{"compound": "a-Ga₂O₃", "system": "O atom (neighbours Ga at 1.85 Å (which has 4 O), Ga at 1.92 Å (3 O), Ga at 1.92 Å (5 O); 3.23 Å from the defect) at an O vacancy (charge +1; the missing O was bonded to 2 Ga; nearest metals Ga at 1.7 Å, Ga at 1.9 Å, Ga at 3.0 Å, Ga at 3.5 Å and Ga at 3.6 Å)", "method": "r²SCAN", "remark": "a learned potential made the glass; this form is never the stable one in HSE06", "s-projected atomic spin population (PAW sphere) [electrons]": 0.007, "spin-up minus spin-down p occupancy of the atom's PAW sphere [electrons]": 0.057}